First-principles data

Formula	Space group	Case	Functional	Result	experiment
Na₂Nb₂(P₂O₇)₃	P6₃/m	(0001) surface plane, terminated by a half layer of Na, with Nb beneath, from the bulk band edges	HSE	electron affinity 3.58 eV	-
ordered InAs₀.₇₅P₀.₂₅	P-43m	point defect Va_As	DD-RSH-CAM	transition level above valence band (+3/+1) 0.10 eV; transition level below conduction band (+3/+1) 0.62 eV; transition level above valence band (+1/0) 0.71 eV; transition level below conduction band (+1/0) 0.00 eV	-
Ba2GeSb4S10	P42/mbc	Fe on Sb's site, site 8h at 0.04 0.84 0, in the growth that favours it most	r2SCAN+rVV10 with HSE06 band edges	formation energy with Fermi level at valence band top (charge +1) 1.14 eV; formation energy with Fermi level at valence band top (charge 0) 1.16 eV; formation energy with Fermi level at valence band top (charge -1) 2.19 eV; formation energy with Fermi level at valence band top (charge -2) 3.88 eV; formation energy with Fermi level at valence band top (charge -3) 5.18 eV	-
Cu3AsSe4	I-42m	Cu migration by the interstitial mechanism, path: the easiest that leads in all three directions	r2SCAN on a learned potential's paths	migration barrier in all three directions 0.21 eV	-
TiV₇O₁₂	P1	(010) surface plane, terminated by 2 O, with 2 V, 2 V, 2 O and O beneath	r²SCAN	work function 3.25 eV	-
BaCaV₂O₇	Pnma	(100) surface plane, O-terminated, with Ba beneath	r²SCAN	filled surface states above valence top 0.64 eV; tensile surface stress averaged over directions 0.6 N/m	-
Ag2GaAlTe4	I-4	N on Te's site	DD-RSH-CAM	transition level above valence band (0/-1) 0.05 eV; transition level below conduction band (0/-1) 1.92 eV	-
HoB6	Pm-3m	(111) surface, ending in 3 B over Ho	r²SCAN	work function 4.23 eV	HoB6 (Pm-3m): work function 3.42 eV (Richardson constant 13.9 A/cm2K2)